{"compound": "CoPt2Ni3Si6", "space_group": "P4mm", "method": "MACE-MPA-0 (machine-learned potential)", "volume [Å³ per atom]": 12.7}
{"compound": "orthorhombic CN₆O", "space_group": "No. 62", "system": "under 2 GPa pressure", "method": "r2SCANh", "onset of strong absorption (10 per μm) [eV]": 4.635, "reflectance at 589 nm [%]": 10.88, "refractive index at 589 nm": 1.984, "extinction coefficient at 589 nm": 0.000, "refractive index at 193 nm": 1.577, "extinction coefficient at 193 nm": 0.304}
{"compound": "orthorhombic H₃GaNF₃", "space_group": "No. 39", "system": "+2.25% biaxial strain parallel to (010)", "method": "DFT-r2SCAN", "remark": "doubtful", "hole mass (harmonic mean over directions) [m_e]": 3.662}
{"compound": "tetragonal Li₂RaPbSe₄", "space_group": "No. 121", "method": "MS0", "theoretical band gap [eV]": 1.28}